compound & symmetry & system & functional & computed band gap [eV] & experiment \\
\hline
Au2 Sn1 & No. 139 & (1 0 1) facet, t$_{film}$ = 17.0 Å & r2SCAN+SOC & 0.0 & - \\
Ag1 Bi2 Cl1 S3 & No. 11 & (0 1 0) facet, t$_{film}$ = 4.0 Å & LAK & 1.9 & - \\
Ga3 In2 P5 & No. 119 & - & HSE06 & 1.9 & Ga0.6In0.4P (alloy, F-43m): band gap = 1.85 eV (approximate; 30-35 nm film made by In ion implantation of GaP(111) and annealing) \\
As4 Ga2 In3 Sb1 & No. 160 & - & HISS & 0.0 & - \\
Cs2CaI4 & I4/mmm & - & HISS & 5.1 & - \\
monoclinic AlNbO$_4$ & No. 12 & (1 1 0) facet, t$_{film}$ = 3.6 Å & HSE06 & 5.5 & - \\
Bi1 Ca1 Mn1 O6 Sr1 & No. 8 & - & AM05 & 0.0 & - \\
In1 O3 Ta1 & No. 12 & - & MS1 & 1.8 & - \\
As1 Sc3 Te3 & No. 11 & - & r2SCAN+SOC & 0.0 & - \\
CeCu2In & Fm-3m & - & HSE06 & 0.0 & band gap = 0 eV (cubic Heusler type, a metal, no gap) \\
Bi1 Ca1 I6 K1 & No. 149 & (11$\bar{2}$0) facet, t$_{film}$ = 7.9 Å & HSE12s & 3.1 & - \\
Mg5 Se4 Sr1 Te2 & No. 5 & - & M11 & 7.1 & - \\
Hf1 Se4 Ti1 & No. 12 & 2D sheet, 1L & HSE06+D3(BJ) & 0.7 & - \\
As2 Cu1 Yb1 & No. 129 & (1 0 0) facet, t$_{film}$ = 7.8 Å & HSE06 & 0.0 & - \\
rhombohedral Ni3Se2 & R32 & - & MS1 & 0.0 & - \\
Ba1 Ca3 Ge2 & No. 26 & (0 1 0) facet, t$_{film}$ = 9.0 Å & r2SCAN+D3(BJ) & 0.4 & - \\